Simulation summary

r2SCAN run on In6AlP5Sb2 (R3m), -2.4% biaxial strain in the (0001) plane finished: cell parameter a = 4.152 Å, c = 74.63 Å, mass density = 4.983 g cm⁻³, mean NN distance = 2.554 Å, shortest bond length from Sb to its first coordination sphere = 2.651 Å, d_max from Sb to its first coordination shell = 2.814 Å
r2SCAN run on Y3Rh2ZnAu2 (Ama2, No. 40) finished: cell parameter a = 7.500 Å, lattice constant b = 12.27 Å, c = 7.159 Å, mass density = 9.400 g cm⁻³, mean NN distance = 2.733 Å, shortest bond length from Au to its first coordination sphere = 2.749 Å
r2SCAN+rVV10 run on HfMo3Se2Te6 (P3m1) finished: cell parameter a = 3.569 Å, c = 27.79 Å, mass density = 7.528 g cm⁻³, mean NN distance = 2.699 Å
r2SCAN+D3(BJ) run on NbSn2Se6 (C2/m, No. 12), at 0.5 GPa finished: cell parameter a = 13.78 Å, lattice constant b = 3.691 Å, c = 9.057 Å, mass density = 5.948 g cm⁻³, mean NN distance = 2.636 Å, shortest bond length from Nb to its first coordination sphere = 2.593 Å
HSE06 run on chalcopyrite AgGaTe2, +0.5% biaxial strain in the (001) plane finished: cell parameter a = 6.407 Å, c = 12.07 Å, mass density = 5.803 g cm⁻³, mean NN distance = 2.684 Å, shortest bond length from Te to its first coordination sphere = 2.644 Å, d_max from Te to its first coordination shell = 2.803 Å; vs measured: unstrained AgGaTe2 (chalcopyrite, I-42d): a = 6.301, c = 11.96 Å (298 K), density = 6.05 g/cm³ (X-ray)
r2SCAN run on Nb2VN3 (Cm, No. 8), +1.2% uniaxial strain along [100] finished: cell parameter a = 12.14 Å, lattice constant b = 2.908 Å, c = 7.404 Å, mass density = 7.668 g cm⁻³, mean NN distance = 2.132 Å, shortest bond length from N to its first coordination sphere = 2.080 Å
r2SCAN run on Al3Sb2As (Cmcm), -2.4% uniaxial strain along [001] finished: cell parameter a = 12.17 Å, lattice constant b = 6.979 Å, c = 6.055 Å, mass density = 5.160 g cm⁻³, mean NN distance = 2.697 Å, shortest bond length from As to its first coordination sphere = 2.602 Å
PBEsol run on Mn2Ga3 (P-3m1, No. 164), -1.2% biaxial strain in the (0001) plane finished: cell parameter a = 4.043 Å, c = 4.947 Å, mass density = 7.566 g cm⁻³, mean NN distance = 2.421 Å, shortest bond length from Ga to its first coordination sphere = 2.403 Å, d_max from Ga to its first coordination shell = 2.995 Å